First-principles data

Q: What does DFT-HSE06 give for a near-interface V_O–N defect in the m-HfO2(001)/a-SiO2 stack (interface 1, 5.9 Å deep in the monoclinic HfO2) (remark: one site in one model; a nearby site is lower; a lower state of another sort isn't counted; this method missed its lab check)?
A: The transition level above valence band of monoclinic HfO2 (+5/+4) is 0.48 eV.